Al₃InBP₅ [Cm]
functional: r²SCAN
remark: doubtful: the cell and its end members may not have kept one structure
ΔE_mix vs. Cm In₄BP₅ and Cm Al₄BP₅: 5.731 meV per atom